Calculated properties

According to r²SCAN+rVV10, the band of the antisymmetric C-H stretch of CH3 bonded to N (the 3rd highest in wavenumber of 3 such; one mode per cell) at the reacting site after the step Hf-O-H* + SiH(NMe2)3 → Hf-O-SiH(NMe2)2* + HNMe2 (earlier: HfCl4 binds at O-H and loses Cl as HCl, then H2O replaces the grafted group's Cl with OH, releasing HCl (three times)) on α-cristobalite SiO2(101) surface with 4.9 single silanol groups per nm² (A_cell = 1.6 nm²) (remark: such values missed their lab check in r2SCAN+rVV10; the product may have lower forms) has a harmonic wavenumber of 3010 cm-1, an anharmonic wavenumber (Morse estimate) of 2874 cm-1 and a harmonic wavenumber with D in place of H of 2229 cm-1.
According to PBEsol, the band of the Si-H stretch of SiH bonded to three Si (2 modes per cell) beside the reacting site before the step SiH2Cl2(g) → SiHCl2* + H* (at two bonded surface atoms (bare Si and bare Si)) on otherwise hydrogen-terminated Si(110) surface (A_cell = 1.3 nm²) has a harmonic wavenumber (intensity-weighted mean) of 2073 cm-1.